First-principles data

Fr₄HgAsP in P2₁/m / PET-MAD-S 1.6 (machine-learned potential) / shear modulus (Hill average) 6.32 GPa / Young's modulus (Hill average) 16.69 GPa / highest zone-centre vibration of the computed cell 336.9 cm⁻¹ / energy of mixing from Fr4HgP2 and Fr4HgAs2 in the R-3m structure -1.527 meV/atom / Poisson's ratio (Hill average) 0.320 / longitudinal speed of sound in a polycrystal 1.982 km/s